α-cristobalite SiO₂(101) with a surface fluorine density of 4.9 nm⁻², etch step (*O)3SiF + HF(g) + H2O(g) → (*O)2SiF2 + *OH + H2O(g) (HF breaking the Si-O back bond, with H2O as the proton's relay), 1.63 nm² cell by RPBE//r2SCAN+rVV10 (remark: not checked against measurements) => co-adsorption energy of the two reactant molecules (negative if bound) -0.31 eV, energy of reaction for infinitely separated reactants and products 0.67 eV, energy of reaction for the most favourable site examined, with reactants and products at infinite separation -0.03 eV, energy of reaction from infinitely separated reactants to surface-bound products prior to desorption 0.41 eV